DFT-r2SCAN predicts that Zn substituting for Au (site 3 of 3) in MgPd2Au5 (Pbam) (1 in 20) has a density of electronic states g(E) within roughly 0.4 eV on either side of the Fermi level of 0.246 states/eV per atom.
DFT-PBEsol predicts that Ag4TiTe4 (I-42m) has a strong-absorption onset (α = 10 μm⁻¹) of 1.433 eV, a reflectance R at λ = 589 nm of 43.51 %, a real refractive index (589 nm) of 3.490, a 589 nm extinction coefficient of 2.134, a real refractive index (193 nm) of 1.640 and a 193 nm extinction coefficient of 2.094.
DFT-HSE06 gives a (110) slab of Ca1 Pt2 Y1 (P4/mmm) (9.8 Å film) a work function φ of 3.11 eV.
v2-sregTM predicts that the (100) surface of Pd2In3 (P4/mbm) (10.9 Å film) has a density of electronic states g(E) within roughly 0.2 eV on either side of the Fermi level of 0.437 states/eV per atom.
HSEsol predicts that a nanosheet of Au1 Co1 F6 has an ionization potential (IP) of 10.34 eV.
r2SCAN+rVV10 gives Mg substituting for Li in LiO (C2/m) (1 in 24) a net spin magnetic moment per cell of 1 μB and a maximum spin magnetic moment on a single atom of 0.470 μB.
DFT-HSE06 predicts that Al2 Pd1 Zr2 (P4/mbm) has a theoretical E_g of 0.00 eV.
rev-vdW-DF2 gives a neutral Mg-on-Sr antisite in Ag1 Al2 Mg1 Sr1 (Imm2) (25-atom cell, from the pure elements) (remark: doubtful: it includes the strain energy of another functional's geometry) a ΔE_f of 1.70 eV.